Compound	Space group	System	Method	Transition level (+/-) above E_v [eV]	Transition level (+/-) below E_c [eV]
Zn4(P2S6)3	C2/m, No. 12	N on the S site (N_S), 4i site at (0.4, 0, 0.12)	HSE06 hybrid DFT	0.90	1.87